Magnéli phase V5O9 (P-1)
functional: r2SCAN+U
elastic shear modulus: 91 GPa
modulus of elasticity: 236 GPa